Calculated properties

Within LDA, CuAgB2Se4 (I-4) (+1.5% biaxial strain in the (001) plane) is found to have a strain energy of 2.744 meV/atom and an average in-plane stress (tensile positive) of 1.693 GPa. Within r2SCAN, monoclinic Mn₂Fe₃Co₂ (Cm) (sheared by +5.4% between the [010] and [001] axes) (remark: doubtful) is found to have a strain energy of 9.109 meV/atom and a tangential stress of 4.336 GPa. Within SevenNet-0 (machine-learned potential), tetragonal V₂NbGa₂ (P4/mbm) (-2.4% [110] uniaxial strain, lateral dimensions fixed) (remark: doubtful: it relaxed to a cell whose proportions differ from the given one's by over 8%) is found to have a strain energy of 5.867 meV/atom and a uniaxial stress (+ tensile, − compressive) of -5.343 GPa. Within PET-OMat-S (machine-learned potential), Nb7Ge (I4/mmm) (+3% uniaxial strain along [110]) is found to have a strain energy of 4.329 meV/atom and a uniaxial stress (+ tensile, − compressive) of 2.555 GPa.